We ran MEAM (force field) on Fe3 Mn1 [Pmma, #51] (+3% uniaxial strain along [100]) and found that its V/N is 12.0 A^3/atom.
We ran evGW0@r²SCAN on ordered AlSb0.875As0.125 [Fmm2, #42] and found that its calculated lowest direct band-gap energy E_dir is 1.823 eV.
When Al6 Cu1 Ru2 [C2/c, #15] (-1% uniaxial strain along [010]) is calculated with PBEsol, the V/N is 16.3 A^3/atom.
We ran PBEsol on Cu6 Ge1 Sc2 [C2/m, #12] and found that its V/N is 14.2 A^3/atom.
We ran vdW-DF-C09 on 1T-hafnium disulfide (-1% uniaxial strain along [0001]) and found that its V/N is 21.2 A^3/atom.
When Ga2 Hf3 [P4/mbm, #127] (+2% biaxial strain in the (001) plane) is calculated with r²SCAN, the DOS near E_F (about ±0.2 eV) is 0.925 states/eV per atom and the mean in-plane stress (negative in compression) is 1.136 GPa.
We ran GAM on BaSrCl4 [P4/mmm] and found that its shear modulus (VRH average) is 10.65 GPa, its E_VRH is 28.82 GPa, its C11 is 47.69 GPa, its C12 is 30.16 GPa and its C13 is 19.14 GPa.
We ran PET-MAD-S 1.6 (machine-learned potential) on As1 Li2 P1 Sr1 [I4mm, #107] and found that its C44 is 45.56 GPa, its ν_H is 0.142, its longitudinal sound velocity v_l (polycrystalline) is 5.411 km/s, its transverse sound velocity v_t of the polycrystalline aggregate is 3.496 km/s and its Debye temperature from elastic constants is 424.6 K.
When Pd4Ag2AlZn [P4/mmm] is calculated with HSE06, the calculated electronic band gap is 0.00 eV.
We ran LDA on MnNiSi [P63/mmc] (at 3 GPa) and found that its DOS near E_F (about ±0.2 eV) is 0.821 states/eV per atom, its degree of spin polarisation around E_F is -30.85 %, its maximum site-projected spin moment is 1.698 μB, its magnetocrystalline anisotropy energy (MAE, easy axis positive) is 0.031 meV per atom, its volumetric magnetocrystalline anisotropy K_mc (positive for easy axis, negative for easy plane) is 0.472 MJ/m³ and its orbital magnetic moment of the most magnetic element is 0.023 μB.
We ran r²SCAN on HfV3O6 [R-3] (on the lattice of HfNb3O6) and found that its maximum site-projected spin moment is 1.876 μB.
We ran PBEsol on BaSrCa2Zn4Si4 [C2/m] (remark: doubtful) and found that its DOS near E_F (about ±0.4 eV) is 0.273 states/eV per atom.